Computed values

crystal; symmetry; case; functional; remark; result
wurtzite GaN; -; Ge_Ga-Mg_Ga complex, in its lowest form at each charge; r²SCAN; not checked against measurements; "lowest principal value of the elastic dipole (positive if it expands the crystal) (charge 0) 1.1 eV; middle principal value of the elastic dipole (positive if it expands the crystal) (charge 0) 2.1 eV; highest principal value of the elastic dipole (positive if it expands the crystal) (charge 0) 3.0 eV"
AlN; P63mc; Fe_Al at an (a+c)-type threading mixed dislocation, Burgers vector 1/3⟨11-23⟩, line along [0001], glide plane (1-100), lowest core structure found, one defect per 10.0 Å of line; HSE06 on r²SCAN geometries; "the same calculation in r2SCAN missed its lab check in Si; may not be converged with the cell's size"; "binding energy to the dislocation (positive if they attract, Fermi level at mid-gap, charge -1 at the core and 0 in the bulk) 0.96 eV; binding energy to the dislocation (positive if they attract, charge +1) 2.13 eV; binding energy to the dislocation (positive if they attract, charge 0) 0.87 eV; binding energy to the dislocation (positive if they attract, charge -1) 1.52 eV"
Ga7AlAs8; F-43m; Ag on Al's site, an ordered alloy; DD-RSH-CAM; this charge state isn't settled; "distance from the Ag atom to its nearest neighbour, As (charge +1) 2.50 Å; displacement of the Ag atom from the lattice site (charge +1) 0.02 Å; distance from the Ag atom to its nearest neighbour, As (charge 0) 2.51 Å; displacement of the Ag atom from the lattice site (charge 0) 0.00 Å; distance from the Ag atom to its nearest neighbour, As (charge -1) 2.51 Å; displacement of the Ag atom from the lattice site (charge -1) 0.01 Å"
reaction Cu(acac)2(g) + HCHO(g) → Cu(s) + 2 CH3CCH(g) + 2 CH2CO(g) + CO(g) + 2 H2O(g); -; acac: acetylacetonate; RPBE//rev-vdW-DF2; this method missed its lab check, putting depositions too far uphill; "electronic reaction energy 4.77 eV; reaction free energy with each gas at 1 bar (200 °C) 0.38 eV; reaction free energy with each gas at 1 bar (300 °C) -0.44 eV; reaction free energy with each gas at 1 bar (400 °C) -1.26 eV"
amorphous SiO2 of ordinary density, built by bond switching; -; one HCl molecule, at one cell's bottleneck, in a ring of 9 Si and 9 O atoms, centred 1.92 Å from the nearest atom of the undisturbed glass, closest contact H to O 2.20 Å; transition-state theory on r²SCAN+rVV10; "not checked against measurements; the glass is a bond-switching model; may hold only below about 10^5 Pa; uncertain by an order of magnitude or more; a real film may be far more permeable"; log10 of the permeability in mol/(m s Pa) (that cell's, dilute gas, 25 °C) -38.5
amorphous oxide of In and Zn in the atomic ratio 1:1; -; "Zn atom (bonded to 4 O; 3.75 Å from the defect) at an O vacancy (charge +2; the missing O was bonded to 4 In; nearest metals In at 2.2 Å, In at 2.3 Å, In at 2.4 Å, In at 2.8 Å and Zn at 3.2 Å)"; HSE06 on r²SCAN geometries; "such values missed their lab check; a learned potential made the glass"; quadrupole coupling C_Q of ⁶⁷Zn 18.4 MHz
solid Rh(C6H8)(C5H4Me) (C6H8 has SMILES C1=CCCC=C1); -; molecular crystal, space group P21/c, 4 formula units per primitive cell, hypothetical packing copied from the Ir analogue; rev-vdW-DF2; "this method missed its lab check on differences between like compounds; melting and decomposition are ignored; this method overstates metal-organics' vapor pressures, on average over tenfold; this functional's sublimation energies depend on the pseudopotentials"; "log10 of the vapor pressure in Pa (25 °C) 0.2; log10 of the vapor pressure in Pa (75 °C) 2.6; log10 of the vapor pressure in Pa (125 °C) 4.3; sublimation temperature at a vapor pressure of 1 Torr 338 K"
bare rutile TiO2(110); -; etch step NF3(g) → 2 F (each on 1 Ti) + NF (on 1 O), with the surface's Ti-O parted (NF3 breaking its N-F bond), 1.15 nm² cell; rev-vdW-DF2//r²SCAN+rVV10; "not checked against measurements; sensitive to the slab's thickness"; "adsorption energy before reaction (negative if bound) -0.33 eV; reaction energy (from the separated reactants to the product) -3.64 eV"
Bi_2 cluster supported on a MoSe2 monolayer; -; lowest form found, unreacted with the surface; GGA-PBEsol; the same calculation in r2SCAN+rVV10 missed its lab check; "binding energy per atom against isolated adatoms (positive if bound) 1.31 eV; energy to detach one atom as an isolated adatom 2.63 eV; binding energy per atom against free atoms (positive if bound) 1.67 eV"
reaction Al(N(CH3)2)3* → Al(N(CH3)2)2* + N(CH3)2* on Al-terminated θ-CuAl2(001) precovered with 2.2 dmap per nm²; -; 1.83 nm² cell, dmap: 1-dimethylamino-2-propoxide; rev-vdW-DF2; "this method missed its lab check on clean surfaces' barriers; the surface itself rearranges; the layer rearranges into a higher form than its reference, and a lower one may exist"; energy of the transition state less that on the clean surface, both relative to the gas 1.71 eV
AlH(CH3)2* ⟶ Al(CH3)2* + H* on a 3.1 nm⁻² Cp-precovered, Al-terminated RuAl(100) surface; -; 1.61 nm² cell; r²SCAN+rVV10//rev-vdW-DF2; "the same calculation in rev-vdW-DF2 missed its lab check on clean surfaces' barriers; it binds differently on the clean surface; the clean surface's cell may differ in width"; energy of the transition state less that on the clean surface, both relative to the gas 0.67 eV
polar o-HfO2 with 6.25% of the cations replaced by Gd and 1.56% of the O sites left vacant as compensation; -; (001) film at -1% biaxial strain, one quasi-random Hf30Gd2O63 cell, lowest unconstrained path found for polarization reversal in 32 formula units; r²SCAN+rVV10; 4f levels left out; "volume per cation site (at the transition state) 33.22 Å³; theoretical band gap (at the transition state) 4.08 eV"
S substituting for Si at the coincidence interface of C54 TiSi2(001) with N-terminated TiN(111); -; substituting for Si 2.5 Å from the interface plane, one solute atom per 1.38 nm², matched at 7:19 surface cells, rotated by 4.2°, TiN strained by -3.1% and -3.6%, with a the shortest axis and c the longest; r²SCAN; "not checked against measurements; an idealized interface, with no sites tried inside the TiN"; segregation energy from a substitutional site in bulk TiSi2 (negative if bound) -0.63 eV
clean Ta(110); -; "C atom (in C6H14NSi; bonded to H, N and 2 C; one of 2 alike) of reacted SiH3(NiPr2) (split into C6H14NSi (on Ta) and 3 × H (on Ta)), coverage 0.81 per nm²"; PBEsol ΔSCF on r²SCAN+rVV10 geometries; "its lab check passed, but had no case like this; other products may be lower; a charge-transfer final state, so the main line may lie higher"; core-level C 1s binding energy (from the Fermi level, calibrated to one measured line) 285.40 eV
GaAs; F-43m; H in an interstitial site at the Ga core of the perfect 60° dislocation, Burgers vector 1/2⟨110⟩, line along ⟨110⟩, glide plane (111), core structure: glide set, with a 5/7 ring and a single period, one defect per 16.0 Å of line; r²SCAN; "this method missed its lab check in Si; includes the potential of a charged line, which depends on the cell"; "binding energy to the dislocation (positive if they attract, Fermi level 0.16 eV above the valence band) 0.65 eV; binding energy to the dislocation (positive if they attract, Fermi level 0.72 eV above the valence band) 1.74 eV"
bare C54-TiSi2(001); -; "C atom (bonded to 2 F and 2 C; one of 4 alike) of intact adsorbed octafluorocyclobutane, coverage 0.64 per nm²"; PBEsol ΔSCF on r²SCAN+rVV10 geometries; "its lab check passed, but had no case like this; the thin slab distorts; the surface is metastable, as it has a lower form; at best metastable, as a reacted form is lower"; core-level C 1s binding energy (from the Fermi level, calibrated to one measured line) 290.55 eV
(111) SrF2; -; reaction Sr* + F* + HNMe2(g) → Sr(NMe2)* + HF(g) at a top Sr atom (originally bonded to 7 F), 1.29 nm² cell; HSE06-D3(BJ)//r²SCAN+rVV10; not checked against measurements; reaction energy of the ligand's uptake 2.09 eV
solid LaCl3; P63/m; etch reaction LaCl3(s) + 3 HNMe2(g) → La(NMe2)3(g) + 3 HCl(g); RPBE//r²SCAN+rVV10; only r2SCAN+rVV10 has a lab check's verdict; overall reaction energy per atom removed 5.95 eV
dimerized Si(100)-(2×1) slab with one Si–OH and one Si–H bond per dimer (all Si–OH on the same side of the row); -; "band of the Si-O stretch of O bonded to Mo and Si (mixed with the antisymmetric Mo-O stretch of O bonded to Mo and Si; the lower in wavenumber of 2 such; one mode per cell) at the reacting site after the step O-H* + O-MoO2Cl* → (O)2MoO2* + HCl (earlier: MoO2Cl2 binds at O-H and loses Cl as HCl), 1.2 nm² cell"; GGA-PBEsol; the product may have lower forms; harmonic wavenumber 742 cm-1
Zn and Si co-doped wurtzite GaN (16.7% and 16.7% of cation sites, respectively); -; (0001) film at 0% biaxial strain, one quasi-random Ga32Zn8Si8N48 cell, uniform polarization reversal through the layered hexagonal structure; LDA; "the same calculation in r2SCAN+rVV10 missed its lab check; real films switch at far lower fields"; "intrinsic coercive field from the path's steepest slope (forward) 46.0 MV/cm; intrinsic coercive field from the path's steepest slope (backward) 46.6 MV/cm"
amorphous oxide of Ga and Zn in the atomic ratio 1:1; -; "O atom (neighbours Ga at 1.86 Å (which has 4 O), Ga at 1.89 Å (4 O), Zn at 1.96 Å (4 O); 3.16 Å from the defect) at an O vacancy (charge +2; the missing O was bonded to 2 Ga and 1 Zn; nearest metals Zn at 2.7 Å, Ga at 2.7 Å, Ga at 3.1 Å, Zn at 3.7 Å and Ga at 3.8 Å)"; LAK with a full core hole on r²SCAN geometries; "such values missed their lab check; a learned potential made the glass"; "shift of the onset of the O K-edge absorption (relative to the same atom without the defect) -0.30 eV; shift of the centroid of the O K-edge absorption (relative to the same atom without the defect) -0.11 eV"
H* elimination from adsorbed Ni(iPr-amd)2 to give Ni(CH3CH(CH3)NC(CH3)NC(CH3)CH3)(iPr-amd)* on Al/Ni-terminated NiAl(110) precovered with 4.9 C2H5/nm²; -; 1.64 nm² cell, iPr-amd: N,N'-diisopropylacetamidinate; r²SCAN+rVV10//rev-vdW-DF2; "the same calculation in rev-vdW-DF2 missed its lab check on clean surfaces' barriers; the barrier may be too high, as the path starts above the reactants' lowest state"; "activation barrier from the adsorbed reactant 1.62 eV; energy of the transition state relative to the gas-phase reactant 0.62 eV"
In_P close to the Al2O3–InP(001) interface, InP In-terminated; -; 4.7 Å into the InP from interface 2, the lower cation-terminated (001) face of InP against Al2O3, at a site bonded to 4 In, Fermi level at the VBM of InP, against tetragonal In and black P; HSE; "one site in one model; a hybrid's energy for a metal is a doubtful reference; not checked against measurements"; "formation energy (charge +2) 1.68 eV; formation energy (charge +1) 2.25 eV; formation energy (charge 0) 2.76 eV; formation energy (charge -1) 3.73 eV; formation energy (charge -2) 5.14 eV"
m-ZrO2; -; Ga_Zr-N_O complex, charge +3, spin 1/2, on the O site with 3 Zr at a mean 2.09 Å, about C1 symmetry, nucleus: Zr with 6 O at 2.00 to 2.29 Å and 1 N at 2.79 Å, 2.79 Å from the atom with the most spin; r²SCAN on HSE06 geometries; "the isotropic part lacks core polarization; in a test radical the isotropic part was over 25% off the all-electron value"; axial ⁹¹Zr hyperfine coupling b (A∥ = a + 2b) -2.13 MHz
a regular Si-Si bond near the interface of SiO2 on Si(001) (model 3); -; 1.6 Å into the Si from interface 1, total charge 0, reaction: Si-Si + NH3 → Si-NH2 + H-Si; HSE06 + transition-state theory with a kT/h prefactor; "one path at one site in one model; not checked against measurements"; "log10 of the zero-point-corrected forward rate per second (at 125 °C) -20.3; log10 of the zero-point-corrected forward rate per second (at 400 °C) -6.5; log10 of the zero-point-corrected reverse rate per second (at 125 °C) -7.6; log10 of the zero-point-corrected reverse rate per second (at 400 °C) 1.0"
monoclinic HfO2; P21/c; Sc on Hf's site next to interstitial Cu, net spin 1 μB at charge -1 and 0 μB at charge -2; r²SCAN; "one charge is never the lowest (negative U); the host also self-traps holes; such values missed their lab check"; emission width at 0 K (hole capture at charge -2) 0.49 eV
gaseous SiMe3F; -; name: fluorotrimethylsilane; binary-encounter-Bethe (BEB) theory on G0W0 levels//ωB97X-D3(BJ); not checked against measurements; "total electron-impact ionization cross section at 12 eV 0.148 Å²; total electron-impact ionization cross section at 15 eV 1.00 Å²; total electron-impact ionization cross section at 20 eV 4.00 Å²; total electron-impact ionization cross section at 30 eV 8.52 Å²; total electron-impact ionization cross section at 50 eV 12.3 Å²; total electron-impact ionization cross section at 70 eV 13.3 Å²"
interstitial H atom near the interface of Al2SiO5 with GaN(0001); -; 2.8 Å into the amorphous Al2SiO5 from interface 2, the N face, (000-1), of GaN against Al2SiO5, bonded to 1 O at charge +1, bonded to 1 Al at charge -1; HISS; "one site in one model; one charge is only metastable; the same calculation in HSE06 missed its lab check"; transition level above valence band of GaN (+1/0) 5.21 eV
amorphous oxide of Ga and Zn in the atomic ratio 1:5; -; "Zn atom (bonded to 4 O; 2.39 Å from the defect) at interstitial H (charge -1; as a hydroxyl; nearest metals Zn at 2.2 Å, Zn at 2.4 Å, Zn at 2.4 Å, Zn at 2.4 Å and Zn at 2.8 Å)"; r²SCAN; "not checked against measurements; a learned potential made the glass; it may ionize in a larger cell; metals trap two of the electrons, and in HSE06 such forms are almost never as stable as charge +1; includes a lasting rearrangement of the glass; without the cell's charged background, about 0.2 eV higher per unit of positive charge; with the core hole its sign may differ"; "initial-state Zn 1s binding-energy shift (relative to its element's mean in the defect-free film) -0.03 eV; initial-state Zn 1s binding-energy shift (relative to the same atom without the defect) -0.18 eV"
Ru(acac)3* → Ru(acac)2* + acac* step on ruthenium (0001) bearing 5.7 adsorbed NH per nm²; -; 1.59 nm² cell, acac: acetylacetonate; optB88-vdW//rev-vdW-DF2; "the same calculation in rev-vdW-DF2 missed its lab check on clean surfaces' barriers; the barrier may be far too high, as the path may not begin at the reactant's lowest pose; any barrier to entering the layer is left out; DFT didn't follow the whole path"; energy of the transition state relative to the gas-phase reactant -1.35 eV
Cl:Si0.5Ge0.5(100)-(2×1) with both atoms of every dimer singly Cl-terminated; -; "Si atom (in H2ISi; bonded to 2 H and I, and to Cl of the surface) of reacted SiH2I2 (split into ClH2ISi (with Cl from the slab, with no bond to the surface) and I (on Ge)), coverage 0.82 per nm²"; HSE06 ΔSCF on r²SCAN+rVV10 geometries; "its lab check passed, but had no case like this; one random arrangement of the alloy; other products may be lower"; "core-level Si 2p3/2 binding energy (from the vacuum level of the adsorbate-free surface, calibrated to one measured line) 107.34 eV; core-level Si 2p3/2 binding-energy shift (relative to the substrate's own line) 1.91 eV"
the reaction HCOOH* → HCOO* + H* on Mo(110) precovered with 2.9 (CH3)3CN per nm²; -; 1.75 nm² cell; harmonic transition-state theory on rev-vdW-DF2; "this method missed its lab check on clean surfaces' barriers; any barrier to entering the layer is left out"; log10 of the reaction probability per collision from the gas (300 °C, if the layer doesn't block it) 0.0